reconstructed bare monoclinic HfO2(001) with O then replaced by 2 Cl at 2.8 per nm², recoil ejection of HfCl from the surface, kick along the outward surface normal applied to HfCl as a unit, 3 Hf-O and 1 Hf-Cl surface bonds, Hf 2.27 Å beneath the topmost atom, 1.06 nm² supercell, T = 0 K by r2SCAN -> mean Bader charge on the bonded O neighbors before the kick -1.26 e
initially clean Ru(0001) with 11.9 O atoms added per nm², recoil ejection of RuO from the surface, outward-normal kick to the whole RuO group incl. shared ligands, 9 Ru-Ru, 2 Ru-O and 2 O-Ru bonds to the surface, Ru 1.20 Å below the highest atom, 0.76 nm² cell, 0 K by r2SCAN -> mean Bader charge on the bonded O neighbors before the kick -0.74 e, mean Bader charge on the bonded Ru neighbors before the kick 0.32 e
fluorinated α-Al2O3(1-102) with 8.2 singly coordinated and 8.2 bridging F per nm², recoil ejection of AlF3 from the surface, AlF3 with its shared ligands kicked outward normal to the surface, its Al bonded to 3 surface O atoms and its F atoms making 4 bonds to surface Al, Al 1.57 Å under the uppermost atom, 1.22 nm², 0 K by r2SCAN -> mean Bader charge on the bonded O neighbors before the kick -1.66 e